Simulation summary

| Formula | Space group | System | Theory | Lattice constant a [Å] | Lattice constant b [Å] | Lattice constant c [Å] | Mean distance from the doped site to its 18 nearest neighbours [Å] | Change in volume per atom [%] |
|---|---|---|---|---|---|---|---|---|
| orthorhombic UWB4 | No. 65 | Zr substituting for U, substituted fraction x = 1/4 | PBEsol | 7.303 | 9.314 | 3.573 | 2.782 | -1.103 |